Computed values

HSE06 run on zircon-type ZrSiO4, vacancy–La complex (V(O)–La(Zr)), charge -2, spin 1/2, about Cs symmetry, nucleus: La with 7 O at 2.33 to 2.60 Å, part of the defect, 3.49 Å from the atom with the most spin (remark: hardly checked against measurements for such a metal; the isotropic part lacks core polarization) finished: ¹³⁹La isotropic hyperfine coupling constant = -32.0 MHz, anisotropic ¹³⁹La hyperfine coupling constant b (A∥ = a + 2b) = -5.44 MHz